Simulation summary

compound  case  functional  remark  vacancy formation energy (relative to N2 at 0 K, uncorrected) [eV]
CoAl(110)/w-AlN(0001)/CoAl(110) heterostructure under short-circuit boundary conditions  8 cation planes thick, CsCl-type CoAl strained to fit the film, abrupt single-domain model, polarized from bottom to top, with one N vacancy in the outermost layer at the top interface, one per 42 Å², neutral cell  spin-polarized r2SCAN+rVV10 on geometries relaxed without spin  not checked against measurements; an energy is sensitive to spin; includes a slide or shear of the stack  3.92